Simulation summary

| Formula | System | Method | Remark | Stable defect charge from VBM to CBM of amorphous In$_{2}$O$_{3}$ [e] |
|---|---|---|---|---|
| oxygen vacancy near the a-HfO$_{2}$/a-In$_{2}$O$_{3}$ interface | in the amorphous HfO$_{2}$, 2.0 Å away from interface 1 | HISS | one site in one model; shallow levels aren't counted; a lower structure may be missing | 2 |